Calculated properties

* Si-H cleavage reaction between the F⁻ anion and silicon in aqueous media (cluster model: SiH(SiH3)(OH)-H), 3 added explicit waters, c(etchant) = 1 mol/L, along the associative path: r²SCAN-D4/SMD//B3LYP-D4 (remark: this method missed its lab check; no saddle was found, so a constrained structure stands in for it) Gibbs free energy of the first transition state (Si-F bond formation) relative to the separated reactants at 25 °C 44.3 kJ mol⁻¹
* aqueous cleavage of the Si-P bond of SiF3-PH2 (a cluster model of phosphorus-doped silicon) by F⁻, 3 added explicit waters, c(etchant) = 1 mol/L, along the associative path: r²SCAN-D4/SMD//B3LYP-D4 (remark: this method missed its lab check; no saddle was found, so a constrained structure stands in for it; in ωB97M-V/SMD it lies below a neighboring minimum, so is no barrier from that side) Gibbs free energy of the first transition state (Si-F bond formation) relative to the separated reactants at 25 °C 31.1 kJ mol⁻¹
* the aqueous cleavage of the Ge-Si bond of GeH2-Si on an edge of a ten-atom cage cut from silicon and capped with H, as on a (100) face, with Si elsewhere (a cluster model of SiGe) by water, 3 further explicit waters, in pure water, direct path with no adduct: ωB97M-V/C-PCM//B3LYP-D4 (remark: this method missed its lab check; no saddle was found, so a constrained structure stands in for it) G(TS1) − G(separated reactants) for Ge-O formation and Ge-Si cleavage at 25 °C 189.8 kJ mol⁻¹
* Ge–O bond breaking by HF(aq) in the oxide of SiGe modeled as a Ge(OH)F2-OSiH3 cluster, 3 added explicit waters, c(etchant) = 1 mol/L, along the associative path: PBE0-D3(BJ)/SMD//B3LYP-D4 (remark: this method missed its lab check) Gibbs free energy of the first transition state (Ge-F bond formation and 2 H transfers) relative to the separated reactants at 25 °C 24.0 kJ mol⁻¹, free energy of intermediate 1 (adduct) at 25 °C with respect to the separated reactants -9.0 kJ mol⁻¹, G_rel of the second TS (H transfer and Ge–O bond formation, 25 °C, zero at the isolated reactants) 8.3 kJ mol⁻¹, ΔG(IM2) relative to isolated reactants (adduct, T = 25 °C) -19.4 kJ mol⁻¹, ΔG(separated reactants → TS3) at 25 °C with 2 H transfers in TS3 0.5 kJ mol⁻¹, relative Gibbs energy of intermediate 3 (adduct, 25 °C, separated reactants = 0) -1.5 kJ mol⁻¹
* Si-H cleavage reaction between the F⁻ anion and silicon in aqueous media (cluster model: SiH(SiH3)2-H), no additional explicit waters, 1 M etchant, associative pathway: r²SCAN-D4/SMD//B3LYP-D4 (remark: this method missed its lab check; no saddle was found, so a constrained structure stands in for it; with so few waters the separated reactants lie too high, so the etchant seems too reactive) Gibbs free energy of the first transition state (Si-F bond formation) relative to the separated reactants at 25 °C -2.4 kJ mol⁻¹
* aqueous oxidation of a corner SiF-Si linkage in an H-terminated 10-atom Si cluster that represents the (111) surface, by H2O2 in the presence of HCl, 3 extra waters included explicitly, relative to the preassociated etchant at 1 M, multistep oxidation path: ωB97M-V/SMD//B3LYP-D4 (remark: this method missed its lab check; in ωB97M-V/SMD it lies below a neighboring minimum, so is no barrier from that side) G_rel of the Si–O bond-forming, H-transfer transition state TS1 (25 °C, zero at separated reactants) 88.8 kJ mol⁻¹
* aqueous cleavage of the Si-O bond of Si(CH3)2-O in the ring Si(CH3)2O(SiH2O) (a cluster model of a low-k organosilicate) by F⁻, 3 added explicit waters, c(etchant) = 1 mol/L, along the associative path: DLPNO-CCSD(T)/CBS//B3LYP-D4 plus ωB97M-V/SMD solvation (remark: this method missed its lab check) Gibbs free energy of the first transition state (Si-F bond formation) relative to the separated reactants at 25 °C 39.2 kJ mol⁻¹, Gibbs energy of the addition intermediate at 25 °C measured from the isolated reactants 4.2 kJ mol⁻¹, ΔG(isolated reactants → transition state 2) for cleavage of the Si–O bond at 25 °C 8.1 kJ mol⁻¹, Gibbs free energy of the product complex relative to the separated reactants at 25 °C -63.6 kJ mol⁻¹
* Ge-Si bond breaking by NH2O⁻(aq) in SiGe modeled as a GeH(SiH3)2-SiH3 cluster, with 3 extra water molecules treated explicitly, 1 mol L⁻¹ etchant, direct pathway involving no adduct: ωB97M-V/C-PCM//B3LYP-D4 (remark: this method missed its lab check; no saddle was found, so a constrained structure stands in for it; in ωB97M-V/SMD it lies below a neighboring minimum, so is no barrier from that side) G(TS1) − G(separated reactants) for Ge-O formation and Ge-Si cleavage at 25 °C 106.8 kJ mol⁻¹
* the aqueous oxidation of the In-N bond of In(OH)2(H2O)-NH2 (a cluster model of InN) by H2O2, 3 further explicit waters, etchant at 1 mol/L, multistep oxidation: PBE0-D3(BJ)/SMD//B3LYP-D4 (remark: this method missed its lab check; includes the metal's uptake of water; the metal may hold too few waters) G_rel of the In–O bond-forming, H-transfer transition state TS1 (25 °C, zero at separated reactants) 20.2 kJ mol⁻¹
* Ge–O bond breaking by HF(aq) in the oxide of SiGe modeled as a GeF3-OSiH3 cluster, 3 added explicit waters, c(etchant) = 1 mol/L, along the associative path: r²SCAN-D4/SMD//B3LYP-D4 (remark: this method missed its lab check; no saddle was found, so a constrained structure stands in for it) Gibbs free energy of the first transition state (Ge-F bond formation and 2 H transfers) relative to the separated reactants at 25 °C 26.3 kJ mol⁻¹
* the aqueous cleavage of the Si-O bond of Si(OH)3-OSiH3 (a cluster model of SiO2) by H3PO4, 4 further explicit waters, etchant at 1 mol/L, associative path: PBE0-D3(BJ)/SMD//B3LYP-D4 (remark: this method missed its lab check; in ωB97M-V/SMD it lies below a neighboring minimum, so is no barrier from that side) G_rel of the Si–O bond-forming, H-transfer transition state TS1 (25 °C, zero at separated reactants) 54.0 kJ mol⁻¹
* the aqueous oxidation of the Si-H bond of Si(OSiH3)2(SiH3)-H (a cluster model of silicon's native oxide) by H2O2 with HF, 3 further explicit waters, etchant at 1 mol/L, its parts already together, multistep oxidation: ωB97M-V/C-PCM//B3LYP-D4 (remark: this method missed its lab check; in ωB97M-V/SMD it lies below a neighboring minimum, so is no barrier from that side) G_rel of the Si–O bond-forming, H-transfer transition state TS1 (25 °C, zero at separated reactants) 64.2 kJ mol⁻¹
* Ge–Si bond oxidation in GeH2F-SiH3 (SiGe model cluster) by aqueous HO2⁻, multistep oxidation in 1 M etchant with 3 extra explicit solvent waters: r²SCAN-D4/SMD//B3LYP-D4 (remark: this method missed its lab check; no saddle was found, so a constrained structure stands in for it; in ωB97M-V/SMD it lies below a neighboring minimum, so is no barrier from that side) Gibbs free energy of the first transition state (Ge-O bond formation) relative to the separated reactants at 25 °C 11.7 kJ mol⁻¹
* aqueous oxidation of the Si-Si bond of SiH2(NH2)-SiH3 (a cluster model of silicon-rich nitride) by H2O2, multistep oxidation in 1 M etchant with 3 extra explicit solvent waters: ωB97M-V/SMD//B3LYP-D4 (remark: this method missed its lab check; no saddle was found, so a constrained structure stands in for it) Gibbs free energy of the first transition state (Si-O bond formation) relative to the separated reactants at 25 °C 58.3 kJ mol⁻¹
* HF-mediated Si–O bond scission in the SiO2 model cluster SiF3-OSiH3 in water, 4 added explicit waters, c(etchant) = 1 mol/L, along the associative path: PBE0-D3(BJ)/SMD//B3LYP-D4 (remark: this method missed its lab check; no saddle was found, so a constrained structure stands in for it) G_rel of the Si–F bond-forming, H-transfer transition state TS1 (25 °C, zero at separated reactants) 28.4 kJ mol⁻¹
* H3PO4-mediated Si–O bond scission in the SiO2 model cluster Si(OH)2F-OSi(OH)3 in water, 1 extra explicit H2O, 1 M etchant, associative mechanism: ωB97M-V/SMD//B3LYP-D4 (remark: this method missed its lab check; in ωB97M-V/SMD it lies below a neighboring minimum, so is no barrier from that side) Gibbs free energy of the first transition state (Si-O bond formation) relative to the separated reactants at 25 °C 16.8 kJ mol⁻¹
* aqueous-phase Si–N bond breaking by H3PO4 in silicon nitride modeled by the Si(NH2)2(OH)-NHSiH3 cluster, 4 added explicit waters, c(etchant) = 1 mol/L, along the associative path: ωB97M-V/SMD//B3LYP-D4 (remark: this method missed its lab check; the vibrations don't confirm a saddle) Gibbs free energy of the first transition state (Si-O bond formation) relative to the separated reactants at 25 °C -0.4 kJ mol⁻¹
* Si–N scission of a water-solvated silicon nitride cluster (Si(NH2)2F-NHSiH3) by H3PO4 in combination with the H3O⁺ cation, explicit solvation by 3 extra waters, 1 molar etchant in preassociated form, associative channel: ωB97M-V/C-PCM//B3LYP-D4 (remark: this method missed its lab check; in ωB97M-V/SMD it lies below a neighboring minimum, so is no barrier from that side) Gibbs free energy of the first transition state (Si-O bond formation) relative to the separated reactants at 25 °C -2.6 kJ mol⁻¹, Gibbs free energy of TS5 (H transfer) relative to the separated reactants at 25 °C -111.5 kJ mol⁻¹
* the aqueous cleavage of the Ge-Ge bond of GeH(GeH3)2-GeH3 (a cluster model of germanium) by OH⁻ with N(CH3)4⁺, 3 further explicit waters, etchant at 1 mol/L, its parts already together, direct path with no adduct: LC-ωPBE-D3(BJ)/SMD//B3LYP-D4 (remark: this method missed its lab check; no saddle was found, so a constrained structure stands in for it) Gibbs free energy change from the isolated reactants to the first transition state, where the germanium–oxygen bond forms and the germanium–germanium bond breaks, at 25 °C 103.8 kJ mol⁻¹
* Si-Sn bond breaking by HF2⁻(aq) in SiGeSn modeled as a SiH2(OH)-SnH3 cluster, 3 added explicit waters, c(etchant) = 1 mol/L, along the associative path: ωB97M-V/C-PCM//B3LYP-D4 (remark: this method missed its lab check; no saddle was found, so a constrained structure stands in for it) Gibbs free energy of the first transition state (Si-F bond formation) relative to the separated reactants at 25 °C 41.6 kJ mol⁻¹
* aqueous-phase peracetic acid oxidation of the Ge-Si bond in a Ge(OH)F2-SiH3 cluster representing SiGe, multistep oxidation in 1 M etchant with 3 extra explicit solvent waters: ωB97M-V/SMD//B3LYP-D4 (remark: this method missed its lab check; no saddle was found, so a constrained structure stands in for it) Gibbs energy of the first transition state relative to the separated reactants (Si-O forms, Ge-Si breaks and 2 H transfers, 25 °C) 32.0 kJ/mol
* aqueous-phase Si–N bond breaking by H3PO4 in silicon nitride modeled by the Si(OH)3-NH2 cluster, 6 added explicit waters, c(etchant) = 1 mol/L, along the associative path: ωB97M-V/SMD//B3LYP-D4 (remark: this method missed its lab check; the vibrations don't confirm a saddle) Gibbs free energy of the first transition state (Si-O bond formation) relative to the separated reactants at 25 °C -1.0 kJ mol⁻¹
* aqueous oxidation of the Si-Si bond of SiF3-SiH2PH2 (a cluster model of phosphorus-doped silicon) by HO2⁻, multistep oxidation in 1 M etchant with 3 extra explicit solvent waters: PBE0-D3(BJ)/SMD//B3LYP-D4 (remark: this method missed its lab check; no saddle was found, so a constrained structure stands in for it) Gibbs free energy of the first transition state (Si-O bond formation) relative to the separated reactants at 25 °C 22.2 kJ mol⁻¹
* the aqueous oxidation of the Ge-Si bond of GeH3-SiH3 (a cluster model of SiGe) by H2O2 with HF, 3 further explicit waters, etchant at 1 mol/L, its parts already together, multistep oxidation: PBE0-D3(BJ)/SMD//B3LYP-D4 (remark: this method missed its lab check; no saddle was found, so a constrained structure stands in for it; in ωB97M-V/SMD it lies below a neighboring minimum, so is no barrier from that side) Gibbs free energy of the first transition state (Si-O bond formation) relative to the separated reactants at 25 °C 102.7 kJ mol⁻¹
* HF-mediated Si–O bond scission in the SiGe model cluster SiH2(GeH3)-OH in water, 3 added explicit waters, c(etchant) = 1 mol/L, along the associative path: DLPNO-CCSD(T)/CBS//B3LYP-D4 plus ωB97M-V/SMD solvation (remark: this method missed its lab check; in ωB97M-V/SMD it lies below a neighboring minimum, so is no barrier from that side) Gibbs free energy of the first transition state (Si-F bond formation and 2 H transfers) relative to the separated reactants at 25 °C 69.9 kJ mol⁻¹, relative Gibbs energy of TS2 (2 H transfers, 25 °C, separated reactants = 0) 64.9 kJ mol⁻¹
* acid hydrolysis of the Si–N bond in the SiCN cluster model SiF3-N(CH3)SiH3 by aqueous H3O⁺, 3 added explicit waters, c(etchant) = 1 mol/L, along the associative path: ωB97M-V/C-PCM//B3LYP-D4 (remark: this method missed its lab check; no saddle was found, so a constrained structure stands in for it) Gibbs free energy of the first transition state (Si-O bond formation) relative to the separated reactants at 25 °C 71.0 kJ mol⁻¹, fourth transition-state free energy with respect to infinitely separated reactants (silicon–nitrogen bond cleavage, 25 °C) 43.9 kJ mol⁻¹
* reaction of F⁻ and NH4⁺ with GeH(GeH3)2-GeH3 in water breaking the Ge-Ge bond (cluster model of Ge), with 3 extra waters treated explicitly, 1 mol L⁻¹ preassembled etchant, direct pathway involving no adduct: ωB97M-V/SMD//B3LYP-D4 (remark: this method missed its lab check; no saddle was found, so a constrained structure stands in for it; in ωB97M-V/SMD it lies below a neighboring minimum, so is no barrier from that side) Gibbs free energy change from the isolated reactants to the first transition state, where the germanium–fluorine bond forms and the germanium–germanium bond breaks, at 25 °C 142.2 kJ mol⁻¹
* acid hydrolysis of the In–As bond in the InAs cluster model InCl2(H2O)-AsH2 by aqueous H3O⁺, 1 M etchant, +3 explicit H2O, hydrolytic cleavage: ωB97M-V/SMD//B3LYP-D4 (remark: this method missed its lab check; includes the metal's uptake of water; the metal may hold too few waters) ΔG_TS1 relative to infinitely separated reactants (transfer of 2 H), 25 °C 72.0 kJ mol⁻¹
* aqueous cleavage of the Si-Si bond of Si(OH)F-Si on an edge of a ten-atom silicon cage capped with H, as on a (100) face (a cluster model of silicon), by F⁻ with NH4⁺, explicit solvation by 3 extra waters, 1 molar etchant in preassociated form, associative channel: ωB97M-V/C-PCM//B3LYP-D4 (remark: this method missed its lab check; in ωB97M-V/SMD it lies below a neighboring minimum, so is no barrier from that side) Gibbs free energy of the first transition state (Si-F bond formation) relative to the separated reactants at 25 °C 25.9 kJ mol⁻¹
* oxidation of the Si-Si linkage in Si(SiH3)2(OH)-SiH3 (a molecular model of silicon) in aqueous media with H2O2 as the oxidant, multistep oxidation in 1 M etchant with 4 extra explicit solvent waters: ωB97M-V/C-PCM//B3LYP-D4 (remark: this method missed its lab check; in ωB97M-V/SMD it lies below a neighboring minimum, so is no barrier from that side) G_rel of the Si–O bond-forming, H-transfer transition state TS1 (25 °C, zero at separated reactants) 78.1 kJ mol⁻¹
* Si(SiH3)F2-H + HF + H3O⁺ (aq), Si-H bond cleavage (Si cluster), explicit solvation by 3 extra waters, 1 molar etchant in preassociated form, associative channel: r²SCAN-D4/SMD//B3LYP-D4 (remark: this method missed its lab check; in ωB97M-V/SMD it lies below a neighboring minimum, so is no barrier from that side) G_rel of the Si–F bond-forming, H-transfer transition state TS1 (25 °C, zero at separated reactants) 32.3 kJ mol⁻¹
* OH⁻-induced Si–Si cleavage of Si(SiH3)F2-SiH3 in water (cluster model for Si), 1 extra explicit H2O, 1 M etchant, associative mechanism: ωB97M-V/SMD//B3LYP-D4 (remark: this method missed its lab check; no saddle was found, so a constrained structure stands in for it; in ωB97M-V/SMD it lies below a neighboring minimum, so is no barrier from that side; with so few waters the separated reactants lie too high, so the etchant seems too reactive) G_rel of the Si–O bond-forming, H-transfer transition state TS1 (25 °C, zero at separated reactants) 26.5 kJ mol⁻¹